Compound & Symmetry & System & Method & Result \\
\hline
Ba2Sr4N3H3 & C2/m, #12 & biaxial ε_∥ = +0.5%, (010) plane & r2SCAN+rVV10 & energy relative to the unstrained cell 0.258 meV/atom; mean in-plane stress, positive in tension 0.405 GPa \\
FePt2Zn & P4/mmm & -1.2% biaxial strain in the (001) plane & MACE-MPA-0 (machine-learned potential) & energy relative to the unstrained cell 3.195 meV/atom; mean in-plane stress, positive in tension -3.004 GPa \\
W3MoO12 & Pmmm, #47 & biaxial ε_∥ = -0.8%, (010) plane & r²SCAN & energy relative to the unstrained cell 2.742 meV/atom; mean in-plane stress, positive in tension -3.777 GPa \\
RuIn3 & P42/mnm & -1.6% uniaxial strain along [100] & r²SCAN & energy relative to the unstrained cell 2.260 meV/atom; uniaxial stress, positive in tension -1.937 GPa \\
Zn2In2S5 & R3m, #160 & biaxial ε_∥ = -0.75%, (11-20) plane & r2SCAN+D3(BJ) & energy relative to the unstrained cell 0.848 meV/atom; mean in-plane stress, positive in tension -0.792 GPa \\
Hg3Zn5S6Se2 & P3m1, #156 & biaxially strained by +1.6% in the (0001) plane, cell otherwise fixed & PBEsol & energy relative to the unstrained cell 4.450 meV/atom; mean in-plane stress, positive in tension 2.089 GPa \\
SrAg3Al2 & P6/mmm, #191 & +3% strain along the [0001] axis, no transverse cell relaxation & MACE-MPA-0 (machine-learned potential) & energy relative to the unstrained cell 5.808 meV/atom; uniaxial stress, positive in tension 2.787 GPa \\
TiAu4 & I4/m & +3% uniaxial strain along [110] & SevenNet-0 (machine-learned potential) & energy relative to the unstrained cell 1.424 meV/atom; uniaxial stress, positive in tension 0.842 GPa \\